aqueous cleavage of the Si-O bond of SiF3-OAl(OH)3⁻ (a cluster model of a silicate of Al) by water (helped by H3PO4), 1 M etchant, 3 more waters treated explicitly, associative channel
functional: PBE0-D3(BJ)/SMD//B3LYP-D4
remark: this method missed its lab check; includes the metal's uptake of water; the metal may hold too few waters; forms with a further bridge, which can be much lower, were left out
Gibbs energy of the third intermediate relative to the separated reactants (adduct, 25 °C): 8.9 kJ/mol
Gibbs energy of the fourth intermediate relative to the separated reactants (adduct, 25 °C): 13.2 kJ/mol
Gibbs energy of the product complex relative to the separated reactants (25 °C): -2.8 kJ/mol

the aqueous cleavage of the Si-O bond of Si(CH3)(OH)2-OSi(OH)3 (a cluster model of a low-k organosilicate) by HF2⁻ with NH4⁺, 3 further explicit waters, etchant at 1 mol/L, its parts already together, associative path
functional: LC-ωPBE-D3(BJ)/SMD//B3LYP-D4
remark: this method missed its lab check
Gibbs energy of the third intermediate relative to the separated reactants (adduct, 25 °C): 53.5 kJ/mol
Gibbs energy of the product complex relative to the separated reactants (25 °C): 14.5 kJ/mol

the aqueous cleavage of the Ge-Ge bond of Ge(OH)2F-GeH3 (a cluster model of germanium) by OH⁻, 3 further explicit waters, etchant at 1 mol/L, associative path
functional: r2SCAN-D4/SMD//B3LYP-D4
remark: this method missed its lab check
Gibbs energy of the third intermediate relative to the separated reactants (with the bond broken and a new group on the center, 25 °C): 49.7 kJ/mol
Gibbs energy of the fourth transition state relative to the separated reactants (H transfer, 25 °C): 43.6 kJ/mol
Gibbs energy of the product complex relative to the separated reactants (25 °C): -35.6 kJ/mol

H3PO4-promoted aqueous-phase hydrolysis of the Si-N linkage in the SiF3-NHSi(CH3)3 cluster representing SiCN, 1 M etchant, 3 more waters treated explicitly, associative channel
functional: PBE0-D3(BJ)/SMD//B3LYP-D4
remark: this method missed its lab check
Gibbs energy of the third intermediate relative to the separated reactants (adduct, 25 °C): -34.6 kJ/mol
Gibbs energy of the fourth transition state relative to the separated reactants (Si-O breaks and 2 H transfers, 25 °C): 22.1 kJ/mol
Gibbs energy of the fourth intermediate relative to the separated reactants (adduct, 25 °C): -5.5 kJ/mol
Gibbs energy of the fifth transition state relative to the separated reactants (Si-N breaks, 25 °C): 13.9 kJ/mol
Gibbs energy of the product complex relative to the separated reactants (25 °C): -54.5 kJ/mol

Ta-O bond breaking by H3PO4(aq) in Ta2O5 modeled as a TaO(OH)2-OTaO(OH)2 cluster, 4 extra explicit H2O, [etchant] = 1 M, incoming ligand coordinates to the metal first
functional: r2SCAN-D4/SMD//B3LYP-D4
remark: this method missed its lab check; includes the metal's uptake of water; the metal may hold too few waters; forms with a further bridge, which can be much lower, were left out
Gibbs energy of the third intermediate relative to the separated reactants (with the bond whole and a new group other than water on the metal, 25 °C): -101.1 kJ/mol
Gibbs energy of the fourth transition state relative to the separated reactants (Ta-O breaks, 25 °C): -61.3 kJ/mol
Gibbs energy of the product complex relative to the separated reactants (25 °C): -91.0 kJ/mol

the aqueous cleavage of the Si-O bond of SiF3-OGa(OH)2(H2O) (a cluster model of a silicate of Ga) by HF with H3O⁺, 3 further explicit waters, etchant at 1 mol/L, its parts already together, associative path
functional: ωB97M-V/SMD//B3LYP-D4
remark: this method missed its lab check; includes the metal's uptake of water; the metal may hold too few waters; forms with a further bridge, which can be much lower, were left out
Gibbs energy of the third intermediate relative to the separated reactants (adduct, 25 °C): -74.5 kJ/mol
Gibbs energy of the fourth transition state relative to the separated reactants (Si-O breaks, 25 °C): -35.0 kJ/mol
Gibbs energy of the product complex relative to the separated reactants (25 °C): -52.9 kJ/mol

aqueous-phase reaction of HF, aided by H3O⁺, with the silicon nitride model compound SiF3-NHSi(NH2)3 to break the Si–N bond, extra explicit H2O: 3, etchant: 1 mol/L, preassociated, mechanism: associative
functional: ωB97M-V/SMD//B3LYP-D4
remark: this method missed its lab check
Gibbs energy of the third intermediate relative to the separated reactants (adduct, 25 °C): -93.3 kJ/mol
Gibbs energy of the fourth intermediate relative to the separated reactants (adduct, 25 °C): -83.4 kJ/mol
Gibbs energy of the fifth transition state relative to the separated reactants (Si-N breaks, 25 °C): -75.0 kJ/mol
Gibbs energy of the product complex relative to the separated reactants (25 °C): -101.1 kJ/mol